Calculated properties

[GGA-PBEsol] As2 K1 Ta1 (I-42d, no. 122), +1.6% isotropic strain within the (001) plane: energy relative to the unstrained structure = 1.553 meV atom⁻¹, ⟨σ∥⟩ (tension positive) = 0.472 GPa
[r²SCAN] Ga2 In1 N6 Sc2 Y1 (Cm, no. 8), in the YInSc2Al2N6 lattice: εs = 50.0